Relaxed structures from a DFT study of an adatom of Pt on free-standing monolayer PdSe2 (pentagonal)

They can include metastable forms and reference structures, such as a clean host or a free molecule. Learned potentials proposed many of the starting structures, and made any amorphous part.

A slab (Pd24PtSe48, charge +2), relaxed in r2SCAN+rVV10:
73
Lattice="16.9274 11.692 0 -16.9274 11.692 0 0 0 18" pbc="T T F"
Se -2.352 4.628 7.221
Se -1.091 7.328 7.917
Se -2.788 10.207 8.019
Se 2.844 10.195 8.141
Se -1.212 13.135 8.146
Se 2.819 4.337 8.161
Se -6.861 7.198 8.153
Se 4.458 7.247 8.197
Se -8.461 10.147 8.218
Se -12.52 13.065 8.235
Se -6.874 13.07 8.205
Se 4.445 13.106 8.233
Se -2.848 16.045 8.247
Se 2.827 16.033 8.234
Se 4.419 18.941 8.226
Se 10.06 7.214 8.32
Se 8.436 10.128 8.341
Se -14.132 10.186 8.264
Se -8.482 15.997 8.252
Se -1.259 18.983 8.314
Se -1.375 1.4 8.393
Se 8.512 15.952 8.351
Se 14.001 10.251 8.547
Se 10.082 13.001 8.453
Pd -3.318 6.444 8.592
Pd -0.675 3.68 8.837
Pd -0.599 9.517 8.836
Pd 2.214 6.578 8.874
Pd -6.213 9.422 8.88
Pd -3.427 12.388 8.88
Pd 2.213 12.416 8.931
Pt -3.44 3.623 9.002
Pd 5.003 3.609 8.977
Pd -9.05 6.518 8.998
Pd 7.834 6.525 9.046
Pd -11.904 9.471 8.995
Pd 5.023 9.471 8.99
Pd -14.76 12.424 8.997
Pd -9.081 12.375 8.991
Pd -6.262 15.286 9.004
Pd -0.62 15.347 8.971
Pd 5.042 15.333 9.01
Pd 2.199 18.259 8.994
Pd 10.644 9.423 9.143
Pd 7.833 12.364 9.112
Pd -3.454 18.245 9.096
Pd -0.668 21.212 9.11
Pd 10.723 15.263 9.157
Se -3.955 8.693 9.442
Pd 13.362 12.496 9.404
Se -0.034 5.944 9.537
Se 1.535 2.99 9.646
Se -5.507 5.85 9.606
Se 1.611 8.816 9.639
Se 5.603 5.837 9.748
Se -9.676 8.757 9.727
Se -5.621 11.653 9.667
Se -0.014 11.728 9.653
Se -9.707 14.602 9.747
Se -4.033 14.589 9.725
Se 1.6 14.636 9.725
Se -0.021 0.05 9.844
Se 7.203 8.747 9.837
Se -11.299 11.694 9.764
Se 5.588 11.694 9.783
Se 7.225 14.603 9.83
Se -5.67 17.498 9.827
Se -0.009 17.562 9.774
Se 5.637 17.568 9.756
Se 1.579 20.486 9.771
Se -4.095 20.423 9.962
Se 11.136 11.609 10.069
Se 12.393 14.309 10.779

A slab (Pd24PtSe48, charge +2), relaxed in r2SCAN+rVV10:
73
Lattice="16.9274 11.692 0 -16.9274 11.692 0 0 0 18" pbc="T T F"
Se -3.343 5.09 7.387
Pt -2.927 3.112 8.41
Se -1.143 7.326 8.527
Se -1.163 1.29 8.672
Se 2.876 4.315 8.825
Se -6.941 7.329 8.845
Se 4.444 7.241 8.928
Se -2.868 10.242 8.871
Se 2.827 10.178 8.903
Se 8.414 15.999 8.872
Se 8.453 10.131 9.015
Se 14.075 10.11 8.981
Se -14.123 10.158 9.048
Se -8.485 10.187 9.027
Se 10.065 13.043 8.962
Se -12.486 13.055 8.995
Se -1.24 13.137 8.971
Se 4.422 13.094 8.988
Se 2.802 16.025 9.04
Se 4.406 18.935 9.013
Pd -3.483 6.731 9.097
Se 10.066 7.231 9.088
Se -6.872 13.106 9.09
Se -8.47 16.006 9.064
Se -2.851 16.022 9.075
Se -1.216 18.913 9.065
Pd -0.522 3.525 9.372
Pd 2.185 6.537 9.54
Pd -0.643 9.486 9.543
Pd 10.663 15.313 9.571
Pd 5.035 3.615 9.717
Pd -9.092 6.546 9.681
Pd -6.243 9.491 9.719
Pd 5.021 9.471 9.717
Pd -14.734 12.406 9.721
Pd -3.447 12.422 9.748
Pd 2.197 12.388 9.703
Pd 7.851 12.379 9.735
Pd 13.471 12.381 9.69
Pd 5.034 15.324 9.744
Pd 7.834 6.547 9.806
Pd -11.903 9.466 9.793
Pd 10.672 9.466 9.808
Pd -9.09 12.402 9.824
Pd -0.619 15.327 9.804
Pd -3.437 18.246 9.848
Pd 2.199 18.244 9.816
Pd -0.631 21.162 9.788
Pd -6.257 15.324 9.854
Se -0.118 5.836 10.102
Se -5.57 5.888 10.105
Se 1.6 2.986 10.317
Se 1.55 8.738 10.303
Se -4.086 2.951 10.406
Se -3.967 8.773 10.376
Se -0.029 11.683 10.414
Se -0.055 0.043 10.458
Se 5.593 5.849 10.488
Se -9.677 8.757 10.524
Se 7.22 8.78 10.544
Se -5.639 11.687 10.549
Se 5.627 11.695 10.49
Se 11.278 11.702 10.523
Se 1.603 14.6 10.52
Se 7.269 14.627 10.452
Se 5.636 17.546 10.511
Se -11.313 11.694 10.561
Se -9.701 14.633 10.579
Se -4.035 14.629 10.603
Se -5.652 17.55 10.613
Se -0.011 17.547 10.604
Se -4.036 20.487 10.585
Se 1.577 20.477 10.555

A slab (Pd24PtSe48), relaxed in r2SCAN+rVV10:
73
Lattice="16.9274 11.692 0 -16.9274 11.692 0 0 0 18" pbc="T T F"
Se -1.658 1.743 7.128
Se -3.046 4.533 7.711
Se -1.276 7.351 8.013
Se -6.948 7.308 8.226
Se -2.869 10.254 8.237
Se 10.053 13.098 8.188
Se 2.727 4.224 8.254
Se 4.361 7.206 8.274
Se 2.801 10.153 8.292
Se 8.484 10.151 8.303
Se -8.478 16.019 8.321
Se 8.371 16.031 8.278
Pd -0.849 3.738 8.354
Se 10.079 7.282 8.36
Se -8.532 10.186 8.392
Se -12.6 12.988 8.427
Se -6.9 13.129 8.366
Se -1.213 13.13 8.38
Se 4.411 13.087 8.39
Se 14.445 10.243 8.549
Se 2.81 15.988 8.535
Se -2.769 16.074 8.469
Se 4.416 18.895 8.638
Pd 13.582 12.502 8.743
Se -1.073 18.987 8.686
Pd -3.491 6.651 8.777
Se -14.147 10.016 8.796
Pd 2.108 6.481 8.929
Pd -0.654 9.495 8.946
Pd 10.638 15.36 8.855
Pt -0.567 0.878 9.005
Pd 5.01 9.437 9.045
Pd -6.283 9.512 9.039
Pd 10.735 9.533 9.043
Pd 7.874 12.376 9.044
Pd 4.936 3.568 9.079
Pd 7.837 6.549 9.061
Pd -9.085 6.552 9.141
Pd -9.111 12.417 9.145
Pd -3.448 12.447 9.09
Pd 2.2 12.355 9.141
Pd -6.262 15.357 9.116
Pd 5.044 15.282 9.223
Pd -3.365 18.307 9.211
Pd -0.596 15.305 9.267
Se -4 3.074 9.356
Pd -11.874 9.431 9.369
Pd -14.749 12.285 9.397
Se -0.178 5.807 9.464
Pd 2.234 18.158 9.457
Se 1.18 2.809 9.571
Se -5.653 5.889 9.627
Se 1.525 8.708 9.709
Se -4.049 8.815 9.73
Se 11.393 11.799 9.686
Pd -0.439 21.12 9.739
Se 5.593 5.82 9.765
Se 7.232 8.768 9.809
Se -5.662 11.723 9.84
Se 5.664 11.653 9.822
Se -9.74 14.654 9.833
Se -0.033 11.663 9.85
Se 7.294 14.59 9.853
Se -4.058 14.659 9.904
Se -5.621 17.595 9.864
Se -3.996 20.562 9.874
Se -9.614 8.772 9.988
Se -11.298 11.714 9.984
Se 1.61 14.545 10.007
Se 5.704 17.482 10.053
Se 0.005 17.469 10.179
Se 1.744 20.311 10.44
Se 0.342 23.144 10.872

A slab (Pd24PtSe48), relaxed in r2SCAN+rVV10:
73
Lattice="16.9274 11.692 0 -16.9274 11.692 0 0 0 18" pbc="T T F"
Se -3.478 5.028 7.402
Pt -2.972 3.141 8.539
Se -1.193 7.349 8.491
Se -1.215 1.34 8.74
Se 2.866 4.306 8.812
Se -6.924 7.295 8.84
Se -2.872 10.229 8.839
Se 4.439 7.249 8.896
Se 2.834 10.188 8.859
Se 4.421 13.106 8.94
Se 8.448 16.018 8.892
Se 8.465 10.142 9.013
Se 14.081 10.135 9.027
Se -8.477 10.189 9.011
Se 10.078 13.042 9.005
Se -12.507 13.063 8.999
Se -6.868 13.095 9.049
Se -1.234 13.125 8.95
Se -8.468 16.004 9.046
Se 2.802 16.029 9.013
Se 4.404 18.94 9.029
Pd -3.478 6.708 9.13
Se 10.07 7.227 9.061
Se -14.132 10.161 9.061
Se -2.846 16.022 9.055
Se -1.228 18.926 9.07
Pd -0.522 3.54 9.386
Pd 2.18 6.544 9.49
Pd -0.634 9.498 9.486
Pd 10.677 15.313 9.622
Pd 5.029 3.621 9.708
Pd -9.082 6.553 9.697
Pd -6.246 9.48 9.699
Pd 5.018 9.476 9.686
Pd -14.745 12.41 9.743
Pd -3.44 12.415 9.726
Pd 2.202 12.394 9.675
Pd 7.849 12.382 9.724
Pd 5.029 15.324 9.728
Pd 7.836 6.545 9.775
Pd -11.905 9.471 9.792
Pd 10.673 9.457 9.814
Pd -9.086 12.402 9.801
Pd 13.441 12.367 9.806
Pd -6.258 15.315 9.827
Pd -0.62 15.322 9.776
Pd -3.443 18.239 9.837
Pd 2.197 18.246 9.811
Pd -0.629 21.163 9.811
Se -0.124 5.863 10.045
Se -5.556 5.903 10.187
Se 1.593 2.999 10.344
Se 1.547 8.746 10.262
Se -3.976 8.769 10.363
Se -0.018 11.676 10.403
Se 7.261 14.632 10.439
Se -4.125 2.914 10.546
Se 5.595 5.859 10.46
Se -9.677 8.766 10.508
Se 7.21 8.775 10.512
Se -11.305 11.701 10.549
Se -5.631 11.679 10.522
Se 5.619 11.705 10.458
Se 16.875 11.723 10.496
Se 1.598 14.599 10.5
Se 5.648 17.54 10.511
Se 11.245 11.68 10.598
Se -9.707 14.63 10.554
Se -4.037 14.617 10.573
Se -5.659 17.54 10.597
Se -0.01 17.536 10.582
Se -4.041 20.469 10.589
Se 1.582 20.473 10.584

A slab (Pd24PtSe48, net moment 2 μB), relaxed in r2SCAN+rVV10:
73
Lattice="16.9274 11.692 0 -16.9274 11.692 0 0 0 18" pbc="T T F"
Se -1.681 1.659 7.146
Se -2.978 4.432 7.853
Se -1.268 7.293 8.003
Se -2.854 10.218 8.14
Se 2.779 4.262 8.174
Se 4.39 7.222 8.219
Se -6.91 7.277 8.15
Se 2.809 10.145 8.22
Se -8.511 10.179 8.229
Se 8.473 10.158 8.245
Se -6.892 13.118 8.221
Se -1.21 13.124 8.242
Se 10.058 13.094 8.184
Se -8.481 16.02 8.229
Se 8.406 16.015 8.198
Se 10.074 7.273 8.268
Se -12.587 13.028 8.303
Se 4.417 13.074 8.274
Se 2.81 15.983 8.329
Se -2.782 16.075 8.314
Se 14.336 10.222 8.443
Se 4.414 18.907 8.374
Pd -0.764 3.598 8.481
Se -14.158 10.063 8.515
Se -1.124 19.02 8.544
Pd -3.47 6.608 8.796
Pd 13.523 12.462 8.824
Pd 2.144 6.497 8.88
Pd -6.275 9.499 8.927
Pd -0.643 9.473 8.877
Pd 10.651 15.348 8.872
Pt -0.618 0.71 9.002
Pd 4.974 3.588 8.996
Pd -9.084 6.549 8.996
Pd 7.843 6.549 8.992
Pd 5.018 9.448 8.99
Pd 10.712 9.509 8.996
Pd -9.103 12.406 8.998
Pd -3.44 12.43 8.953
Pd 2.199 12.361 9.019
Pd 7.861 12.384 8.99
Pd -6.26 15.342 8.988
Pd -11.891 9.442 9.127
Pd -0.599 15.318 9.096
Pd 5.034 15.291 9.058
Pd -3.386 18.294 9.105
Pd -14.764 12.328 9.179
Pd 2.229 18.182 9.193
Se -0.118 5.773 9.443
Se -4.01 3.036 9.487
Pd -0.478 21.192 9.513
Se 1.346 2.875 9.555
Se -5.654 5.886 9.62
Se 5.612 5.827 9.716
Se 1.54 8.719 9.661
Se -4.049 8.81 9.652
Se -5.657 11.718 9.705
Se -0.032 11.668 9.727
Se 11.344 11.76 9.696
Se -9.713 14.633 9.742
Se -9.645 8.775 9.796
Se 7.238 8.77 9.754
Se -11.297 11.697 9.813
Se 5.648 11.672 9.759
Se -4.049 14.645 9.754
Se 1.611 14.572 9.834
Se 7.268 14.61 9.761
Se 5.669 17.511 9.841
Se -5.632 17.567 9.763
Se -4.023 20.525 9.821
Se 0.025 17.494 9.979
Se 1.735 20.353 10.143
Se -16.493 11.435 10.854

A slab (Pd24PtSe48), relaxed in r2SCAN+rVV10:
73
Lattice="16.9274 11.692 0 -16.9274 11.692 0 0 0 18" pbc="T T F"
Se -1.288 13.156 7.318
Se 2.888 10.107 7.427
Se -2.894 10.21 7.351
Se 4.485 13.06 7.425
Se 2.857 16.007 7.395
Se -6.878 7.266 7.532
Se -1.26 7.258 7.488
Se 8.478 15.969 7.57
Se -8.536 10.204 7.697
Se -6.955 13.151 7.698
Se -2.874 16.133 7.674
Se 4.448 18.953 7.718
Se -2.872 4.312 7.809
Se 4.402 7.12 7.923
Se 8.502 10.116 7.866
Se 10.134 13.05 7.872
Se 10.042 7.248 7.989
Se -8.563 16.029 7.994
Se -1.219 19.045 8.006
Pd -0.666 9.536 8.087
Pd 2.229 12.37 8.066
Pd -3.459 12.429 8.182
Pd -0.634 15.318 8.215
Pd 5.041 15.285 8.239
Pd -9.057 6.51 8.337
Pd -3.477 6.597 8.318
Pd -6.278 9.509 8.29
Se -14.106 10.084 8.272
Se -1.246 1.535 8.432
Pd 5.021 9.435 8.434
Pd 2.253 18.127 8.436
Se 14.273 10.244 8.491
Pd 7.86 12.375 8.461
Se -12.681 13.048 8.474
Pd 10.648 15.348 8.5
Se 2.645 4.219 8.565
Pd -9.093 12.391 8.621
Pd -6.288 15.326 8.553
Pd 2.141 6.608 8.662
Pd -11.844 9.392 8.704
Pd -3.432 18.27 8.697
Pd 7.817 6.563 8.764
Pd 10.682 9.469 8.767
Se -0.027 11.756 8.784
Se 1.615 14.573 8.835
Pd -0.796 3.883 8.957
Se -4.032 8.859 8.962
Se 1.533 8.919 8.981
Pd 4.952 3.596 9.111
Se -5.69 5.946 9.119
Se -5.627 11.716 9.063
Se 5.588 11.712 9.061
Pd 13.486 12.468 9.057
Se -4.021 14.603 9.106
Se 7.225 14.622 9.096
Se 5.67 17.468 9.116
Se -9.576 8.697 9.235
Se 0.043 17.409 9.202
Pd -0.507 21.036 9.239
Se -0.188 6.206 9.335
Se -4.127 3.078 9.45
Se 7.187 8.827 9.394
Se -5.642 17.502 9.424
Se -9.67 14.583 9.545
Se 5.608 5.895 9.589
Se -11.165 11.577 9.596
Se 11.206 11.722 9.551
Pd -14.575 11.978 9.593
Se 1.75 20.133 9.634
Se -4.09 20.42 9.664
Pt 0.239 1.73 10.199
Se 1.348 3.734 10.559
Se 0.368 22.798 10.682

A slab (Pd24PtSe48, charge +1, net moment 1 μB), relaxed in r2SCAN+rVV10:
73
Lattice="16.9274 11.692 0 -16.9274 11.692 0 0 0 18" pbc="T T F"
Se -1.678 1.689 7.177
Se -2.984 4.436 7.836
Se -1.263 7.298 7.997
Se -6.917 7.281 8.13
Se -2.848 10.224 8.139
Se 2.774 4.265 8.163
Se 4.384 7.22 8.225
Se 2.81 10.144 8.226
Se -8.513 10.184 8.237
Se -6.893 13.12 8.241
Se 10.055 13.096 8.169
Se -8.478 16.022 8.233
Se 8.4 16.015 8.193
Se 10.077 7.275 8.29
Se 8.475 10.147 8.261
Se -12.591 13.015 8.321
Se -1.209 13.123 8.257
Se 4.418 13.073 8.283
Se -2.786 16.069 8.329
Se 14.316 10.201 8.431
Se 2.807 15.98 8.358
Se 4.42 18.895 8.391
Pd -0.771 3.582 8.498
Se -14.152 10.06 8.529
Se -1.108 19.01 8.55
Pd -3.467 6.61 8.783
Pd 13.54 12.467 8.784
Pd 2.137 6.494 8.889
Pd -6.277 9.499 8.921
Pd -0.639 9.472 8.882
Pd 10.648 15.35 8.856
Pt -0.622 0.701 9.002
Pd 4.969 3.583 8.99
Pd -9.084 6.549 8.997
Pd 7.843 6.549 9.004
Pd 5.019 9.445 9.001
Pd 10.718 9.515 9.014
Pd -9.108 12.411 9.009
Pd -3.441 12.43 8.968
Pd 2.2 12.358 9.032
Pd 7.867 12.379 8.993
Pd -6.259 15.344 9.006
Pd -11.89 9.439 9.139
Pd -0.602 15.317 9.118
Pd 5.036 15.29 9.076
Pd -3.377 18.296 9.115
Pd -14.784 12.322 9.21
Pd 2.227 18.178 9.213
Se -4.017 3.037 9.466
Se -0.133 5.778 9.451
Pd -0.468 21.204 9.504
Se 1.373 2.897 9.57
Se -5.661 5.895 9.602
Se -4.049 8.808 9.638
Se 5.61 5.822 9.716
Se 1.545 8.721 9.674
Se -5.658 11.714 9.718
Se -0.032 11.666 9.742
Se 11.349 11.775 9.681
Se -9.716 14.642 9.745
Se -9.642 8.774 9.802
Se 7.237 8.767 9.775
Se -11.297 11.691 9.831
Se 5.652 11.67 9.763
Se -4.05 14.644 9.777
Se 7.272 14.607 9.761
Se -5.624 17.57 9.782
Se -4.013 20.526 9.838
Se 1.608 14.566 9.859
Se 5.676 17.509 9.864
Se 0.025 17.491 10.002
Se 1.746 20.352 10.162
Se -16.489 11.406 10.823

A slab (Pd24PtSe48, charge +1, net moment 1 μB), relaxed in r2SCAN+rVV10:
73
Lattice="16.9274 11.692 0 -16.9274 11.692 0 0 0 18" pbc="T T F"
Se -3.359 5.082 7.369
Pt -2.938 3.12 8.426
Se -1.161 7.323 8.518
Se -1.179 1.298 8.705
Se 2.872 4.315 8.829
Se -6.942 7.324 8.815
Se 4.44 7.245 8.931
Se -2.861 10.234 8.858
Se 2.832 10.179 8.88
Se 8.424 16.007 8.857
Se 8.456 10.129 9.015
Se 14.075 10.115 9
Se -8.479 10.195 9.023
Se 10.069 13.041 8.956
Se -12.495 13.062 9.009
Se -1.241 13.13 8.967
Se 4.418 13.101 8.957
Se 2.799 16.024 9.02
Se 4.401 18.94 9.011
Pd -3.484 6.717 9.102
Se 10.069 7.226 9.093
Se -14.129 10.163 9.054
Se -6.871 13.101 9.083
Se -8.468 16.007 9.077
Se -2.85 16.02 9.083
Se -1.224 18.914 9.073
Pd -0.533 3.534 9.39
Pd 2.183 6.542 9.538
Pd -0.633 9.486 9.521
Pd 10.67 15.315 9.566
Pd 5.029 3.618 9.732
Pd -9.09 6.549 9.665
Pd -6.243 9.486 9.707
Pd 5.02 9.475 9.709
Pd -14.742 12.412 9.737
Pd -3.444 12.415 9.746
Pd 2.199 12.389 9.687
Pd 7.851 12.379 9.714
Pd 13.464 12.383 9.709
Pd 5.03 15.324 9.727
Pd 7.835 6.547 9.811
Pd -11.906 9.468 9.789
Pd 10.672 9.464 9.815
Pd -9.089 12.403 9.829
Pd -0.619 15.323 9.799
Pd 2.198 18.244 9.809
Pd -0.63 21.161 9.794
Pd -6.257 15.319 9.862
Pd -3.441 18.243 9.857
Se -0.118 5.846 10.094
Se -5.578 5.897 10.111
Se 1.589 2.996 10.335
Se 1.557 8.75 10.306
Se -4.093 2.95 10.425
Se -3.969 8.764 10.363
Se -0.021 11.674 10.408
Se 7.266 14.629 10.428
Se 5.594 5.856 10.496
Se -9.681 8.757 10.506
Se 7.212 8.781 10.54
Se 5.626 11.706 10.469
Se 11.267 11.703 10.537
Se 16.875 11.725 10.475
Se 1.602 14.599 10.515
Se 5.644 17.544 10.496
Se -11.31 11.695 10.565
Se -5.635 11.68 10.55
Se -9.708 14.632 10.584
Se -4.036 14.617 10.605
Se -5.654 17.546 10.631
Se -0.006 17.539 10.598
Se -4.041 20.482 10.593
Se 1.58 20.475 10.572

A slab (Pd24PtSe48, charge +1, net moment 3 μB), relaxed in r2SCAN+rVV10:
73
Lattice="16.9274 11.692 0 -16.9274 11.692 0 0 0 18" pbc="T T F"
Se -2.795 4.436 7.425
Se -1.136 1.378 7.515
Se 2.909 4.364 7.489
Se -1.248 7.344 7.599
Se -12.448 13.047 7.647
Se 4.497 7.287 7.678
Se 2.827 10.228 7.742
Se -14.136 10.144 7.817
Se -2.856 10.223 7.836
Se -8.431 10.129 7.901
Se -6.826 13.067 7.919
Se 4.432 13.127 7.942
Se -8.426 16.012 7.9
Se 4.405 18.907 7.924
Se -6.828 7.161 7.994
Se -1.249 13.168 7.983
Se 2.785 16.036 8.004
Pd -0.52 3.694 8.123
Se 10.106 7.229 8.138
Se 8.454 10.141 8.157
Se 8.541 15.946 8.162
Se -2.871 16.072 8.185
Pd 2.249 6.58 8.298
Pd 5.048 3.61 8.396
Pd -14.684 12.427 8.427
Se -1.344 19.034 8.366
Pd -3.383 6.552 8.475
Pd -0.612 9.509 8.482
Se 10.126 12.977 8.518
Pd -11.908 9.462 8.587
Pd 4.997 9.476 8.598
Pd -9.067 12.372 8.597
Pd 2.199 12.414 8.624
Pd 7.832 6.523 8.689
Pd -6.225 9.427 8.675
Pd -3.444 12.405 8.729
Pt -2.862 2.485 8.809
Pd -9.057 6.513 8.764
Se 13.931 10.321 8.802
Pd -6.267 15.279 8.782
Pd 5.012 15.336 8.756
Pd -0.632 15.356 8.842
Pd 2.191 18.275 8.763
Pd 7.805 12.358 8.922
Se 1.663 3.022 8.999
Se 0.024 5.885 8.979
Pd -0.681 21.267 9.009
Pd 10.674 15.246 9.144
Pd -3.51 18.232 9.118
Se 5.57 5.824 9.241
Se 1.612 8.764 9.172
Pd 10.558 9.392 9.154
Se 0.008 0.211 9.288
Se -11.317 11.716 9.274
Se -9.725 14.601 9.313
Se -9.702 8.773 9.388
Se -3.972 8.76 9.359
Se -0.003 11.685 9.376
Se -5.509 5.859 9.511
Se 7.128 8.71 9.51
Se -5.656 11.658 9.451
Se 5.538 11.678 9.478
Se 1.602 14.609 9.506
Se 5.617 17.573 9.49
Se 1.618 20.553 9.451
Se -4.074 14.581 9.607
Se 7.185 14.613 9.594
Se 0.032 17.561 9.646
Se -5.759 17.467 9.702
Se -4.192 20.36 10.049
Pd 13.134 12.193 10.165
Se 10.822 11.513 10.267
Se 12.553 14.561 10.575

A slab (Pd24PtSe48, charge +1, net moment 1 μB), relaxed in HSE06:
73
Lattice="17.0428 11.6918 0 -17.0428 11.6918 0 0 0 17" pbc="T T F"
Se -1.699 1.728 6.729
Se -2.964 4.425 7.421
Se -1.276 7.284 7.589
Se 2.797 4.264 7.717
Se -6.966 7.276 7.681
Se -2.853 10.205 7.7
Se 10.112 13.092 7.696
Se 8.472 16.011 7.725
Se 4.402 7.214 7.763
Se 10.131 7.272 7.796
Se 2.837 10.137 7.763
Se 8.538 10.144 7.779
Se -8.553 10.178 7.77
Se -12.677 13.016 7.844
Se -6.946 13.111 7.764
Se -1.23 13.106 7.771
Se 4.439 13.067 7.795
Se -8.53 16.016 7.751
Se 2.84 15.98 7.846
Se -2.809 16.054 7.814
Se 14.378 10.19 7.889
Se 4.447 18.898 7.897
Se -14.224 10.078 8.036
Se -1.14 19.004 7.995
Pd -0.753 3.581 8.079
Pd -3.489 6.605 8.34
Pd 13.617 12.46 8.271
Pd 2.157 6.497 8.43
Pd -6.316 9.496 8.45
Pd -0.637 9.471 8.427
Pd 10.719 15.346 8.374
Pt -0.624 0.703 8.499
Pd 5.009 3.585 8.499
Pd -9.146 6.548 8.506
Pd 7.897 6.548 8.501
Pd 5.054 9.445 8.507
Pd 10.785 9.51 8.505
Pd -9.164 12.409 8.515
Pd -3.464 12.425 8.477
Pd 2.216 12.362 8.528
Pd 7.915 12.378 8.493
Pd -6.303 15.342 8.496
Pd -11.968 9.441 8.636
Pd -0.612 15.316 8.576
Pd 5.067 15.29 8.56
Pd -3.406 18.29 8.57
Pd -14.865 12.326 8.732
Pd 2.24 18.183 8.667
Pd -0.497 21.205 8.922
Se -4.067 3.016 8.971
Se -0.108 5.782 9.006
Se 1.416 2.905 9.111
Se -5.695 5.889 9.113
Se 5.663 5.824 9.206
Se 1.56 8.732 9.188
Se -4.087 8.808 9.162
Se -5.687 11.721 9.212
Se -0.019 11.68 9.232
Se 5.696 11.675 9.242
Se 11.429 11.77 9.162
Se -9.786 14.644 9.226
Se 7.304 14.609 9.241
Se -4.085 14.65 9.241
Se -5.651 17.573 9.239
Se -9.721 8.776 9.286
Se 7.281 8.77 9.253
Se -11.361 11.695 9.312
Se 1.603 14.582 9.305
Se 5.717 17.51 9.33
Se -4.045 20.523 9.284
Se 0.026 17.503 9.414
Se 1.713 20.362 9.585
Se 0.446 23.06 10.271

A slab (Pd24PtSe48), relaxed in HSE06:
73
Lattice="17.0428 11.6918 0 -17.0428 11.6918 0 0 0 17" pbc="T T F"
Se -3.4 5.056 6.875
Pt -2.948 3.122 7.935
Se -1.205 7.366 8.03
Se -1.185 1.307 8.23
Se 2.905 4.302 8.343
Se 4.467 7.248 8.449
Se -7.002 7.304 8.362
Se -2.876 10.231 8.429
Se 2.862 10.187 8.434
Se 8.484 16.016 8.418
Se 14.193 10.105 8.536
Se 10.114 13.033 8.511
Se -12.597 13.057 8.548
Se 4.436 13.098 8.519
Pd -3.503 6.722 8.611
Se 10.128 7.22 8.623
Se -14.217 10.149 8.609
Se 8.525 10.134 8.564
Se -8.534 10.187 8.571
Se -6.925 13.09 8.63
Se -1.252 13.116 8.56
Se -8.515 15.997 8.617
Se -2.855 16.006 8.649
Se 2.822 16.019 8.597
Se -1.243 18.905 8.634
Se 4.42 18.931 8.593
Pd -0.51 3.525 8.835
Pd 2.202 6.54 9.004
Pd -0.633 9.499 9.045
Pd 10.723 15.308 9.082
Pd 5.066 3.618 9.237
Pd -9.154 6.553 9.22
Pd -6.298 9.477 9.232
Pd 5.054 9.475 9.231
Pd 2.215 12.39 9.243
Pd 13.544 12.356 9.238
Pd 7.89 6.542 9.318
Pd -11.988 9.466 9.329
Pd 10.745 9.459 9.329
Pd -14.841 12.404 9.256
Pd -9.152 12.4 9.349
Pd -3.466 12.412 9.303
Pd 7.895 12.378 9.251
Pd 5.058 15.32 9.278
Pd -0.632 21.152 9.323
Pd -6.302 15.313 9.386
Pd -0.623 15.318 9.355
Pd -3.466 18.234 9.383
Pd 2.21 18.243 9.364
Se -0.103 5.853 9.509
Se -5.593 5.894 9.619
Se 1.596 2.998 9.818
Se 1.556 8.737 9.779
Se -4.157 2.907 9.895
Se -4.031 8.754 9.873
Se 7.301 14.633 9.944
Se -0.051 0.033 9.965
Se 5.642 5.859 9.972
Se -9.756 8.766 10.025
Se 7.253 8.775 10.03
Se -0.003 11.671 9.963
Se 5.669 11.705 9.987
Se 11.349 11.698 10.047
Se 5.694 17.541 10.031
Se -11.378 11.701 10.063
Se -5.668 11.672 10.055
Se -9.787 14.631 10.078
Se -4.082 14.618 10.125
Se 1.601 14.599 10.051
Se -5.688 17.546 10.123
Se 0 17.541 10.122
Se -4.077 20.478 10.079
Se 1.582 20.48 10.098

A slab (Pd24PtSe48, net moment 2 μB), relaxed in HSE06:
73
Lattice="17.0428 11.6918 0 -17.0428 11.6918 0 0 0 17" pbc="T T F"
Se -1.694 1.664 6.672
Se -2.958 4.425 7.365
Se -1.277 7.288 7.531
Se 2.816 4.258 7.693
Se 4.42 7.216 7.725
Se -6.968 7.279 7.671
Se 2.839 10.144 7.719
Se -2.862 10.212 7.677
Se 10.117 13.082 7.68
Se 8.473 16.015 7.7
Se 10.136 7.26 7.806
Se 8.542 10.148 7.751
Se -8.557 10.178 7.781
Se -12.668 13.024 7.845
Se -6.945 13.112 7.783
Se -1.234 13.116 7.774
Se 4.436 13.075 7.775
Se -8.526 16.01 7.782
Se 14.409 10.195 7.948
Se 2.837 15.987 7.85
Se -2.805 16.061 7.861
Se 4.432 18.913 7.923
Pd -0.746 3.607 7.998
Se -14.235 10.073 8.079
Se -1.157 19.005 8.06
Pd -3.487 6.601 8.288
Pd 13.601 12.448 8.283
Pd 10.723 15.343 8.335
Pd 2.171 6.5 8.369
Pd -6.316 9.495 8.445
Pd -0.642 9.473 8.38
Pt -0.621 0.709 8.501
Pd 5.017 3.591 8.506
Pd -9.145 6.547 8.497
Pd 7.898 6.548 8.502
Pd 5.054 9.449 8.468
Pd 10.779 9.504 8.5
Pd -9.161 12.406 8.538
Pd -3.463 12.424 8.48
Pd 2.216 12.363 8.503
Pd 7.913 12.381 8.464
Pd -6.302 15.337 8.528
Pd 5.068 15.292 8.546
Pd -0.607 15.314 8.601
Pd -3.419 18.286 8.625
Pd -11.97 9.444 8.666
Pd -14.85 12.34 8.718
Pd 2.239 18.184 8.704
Se -4.054 3.023 8.926
Se -0.092 5.783 8.932
Pd -0.501 21.178 9
Se 1.384 2.9 9.054
Se -5.679 5.876 9.073
Se 1.555 8.727 9.125
Se -4.084 8.8 9.135
Se 5.659 5.835 9.197
Se 7.277 8.778 9.222
Se -5.681 11.712 9.215
Se -0.014 11.671 9.205
Se 5.695 11.676 9.213
Se 11.422 11.762 9.162
Se 7.308 14.609 9.215
Se -9.719 8.771 9.296
Se -11.363 11.704 9.325
Se -9.788 14.638 9.253
Se -4.084 14.641 9.269
Se 1.613 14.574 9.305
Se 5.721 17.507 9.322
Se -5.666 17.569 9.274
Se -4.062 20.527 9.309
Se 0.027 17.496 9.456
Se 1.708 20.357 9.634
Se -16.605 11.428 10.328
